Computed values

dhcp potassium, (101̄0) surface, 4.1 Å film by r²SCAN => work function φ 2.3 eV; vs measured: K (Im-3m): work function 2.29 eV (polycrystal, photoelectric effect)
MnP-type NiSi (Pnma), (100) surface, 10.3 Å film by PBE => work function φ 4.8 eV; vs measured: NiSi (Pnma): work function 4.82 eV